DFT results

formula	space group	system	functional	result
Co$_{2}$CaBP(100) slab	No. 107	film thickness 5.4 Å	PBEsol+DMFT	largest paramagnetic-state d-shell local moment at long times 0.294 Bohr magnetons; largest unscreened (instantaneous) d-shell local moment 1.406 Bohr magnetons; m*/m$_{band}$ 1.412
Ga$_{2}$V$_{5}$Si	No. 140	-	DFT (PBEsol)	DOS within ~0.4 eV of E$_{F}$ 0.617 states/eV per atom; G$_{H}$ 97.15 GPa; Young's modulus (Voigt–Reuss–Hill average) 247.8 GPa; elastic constant C$_{11}$ 361.9 GPa; elastic constant C$_{12}$ 83.60 GPa; elastic constant C$_{13}$ 123.0 GPa
CdCuSi2P4	I-4	-	PET-OMAD-S (machine-learned potential)	atomic volume 19 Å³ per atom
Sr2Pt3PdSi4	P-4m2	neutral Si vacancy (site 1 of 3), 30-atom cell	SOGGA	DOS within ~0.4 eV of E$_{F}$ 0.528 states/eV per atom